First-principles data

According to r2SCAN+rVV10, I4/mmm In(101) on R-3m Sb2Te3(0001) has a shortest distance across of 3.18 Å and an interface dipole of -0.257 eV. According to HSE06+SOC, the In0.25Al0.625Ga0.125As0.125P0.875/In0.0625Al0.375Ga0.5625As heterojunction grown on GaAs(110) has an electron barrier from the first layer into the second of 0.202 eV, a hole barrier from the first layer into the second of -0.554 eV, a calculated first layer's gap of 2.10 eV and a calculated second layer's gap of 1.75 eV. According to r2SCAN+rVV10 with HSE06 band edges, the 2D heterostructure MoTeSe/WSSe (remark: this method failed a lab check: barrier for holes) has a hole barrier from the lower sheet into the upper of 0.516 eV. According to r2SCAN+rVV10, the Sn(100)/single-layer PdS2 contact has a unrelaxed work of separation of 0.454 J/m², a spacing of 2.92 Å, a work function of the contact of 4.17 eV and a change of vacuum level on adding the sheet of 0.302 eV. According to r2SCAN+rVV10, the Nb(100)/single-layer GaSe contact (remark: the sheet didn't stay whole) has a unrelaxed work of separation of 5.23 J/m², a spacing of 1.61 Å, a work function of the contact of 3.68 eV and a change of vacuum level on adding the sheet of 1.30 eV. At the r2SCAN+rVV10 level, Immm K2PtS2(011) deposited on P-3m1 La2O3(01-11) shows a work of separation of 0.452 J/m², a shortest distance across of 2.53 Å and an interface dipole of -0.568 eV. According to r2SCAN+rVV10, Fm-3m CaS(100) deposited on I-42d CuInSe2(110) has a work of separation of 0.569 J/m², a shortest distance across of 2.33 Å and an interface dipole of -1.45 eV. At the r2SCAN+rVV10 with HSE06 band edges level, I4/mmm Th2N2Te(102) on R-3m GeSb2Te4(0001) shows a valence offset (film less substrate) of 0.352 eV and a conduction offset (film less substrate) of 2.17 eV.